First-principles data

Formula	Symmetry	Functional	Calculated minimum direct band gap [eV]	observed
KZnSiO$_2$(BO$_3$)	P2$_1$2$_1$2$_1$, orthorhombic	HSE06	5.53	-
InSe	I4/mcm	r2SCAN+rVV10	0.07	InSe (layered): smallest direct gap = 1.42 eV (optical)